Computed values

O(N)-Si(Al) in wurtzite aluminum nitride (P63mc, no. 186) (charge -1, spin 1/2, about Cs symmetry, nucleus: Al with 4 N at 1.87 to 1.91 Å, 5.13 Å from the atom with the most spin, mean of 2 alike) was studied in DFT-HSE06 (remark: the isotropic part lacks core polarization), where its isotropic ²⁷Al hyperfine coupling a equals 19.5 MHz and its axial ²⁷Al hyperfine coupling b (A∥ = a + 2b) equals 0.87 MHz.
Within PBEsol on HSE06 geometries, Mg(Al)-Si(Al) in α-alumina (R-3c, no. 167) (charge -1, spin 1/2, about C1 symmetry, nucleus: Al with 6 O at 1.83 to 2.01 Å, 3.37 Å from the atom with the most spin) (remark: this charge is never the stable one; the isotropic part lacks core polarization) is found to have an isotropic ²⁷Al hyperfine coupling a of 31.1 MHz and an axial ²⁷Al hyperfine coupling b (A∥ = a + 2b) of 1.19 MHz.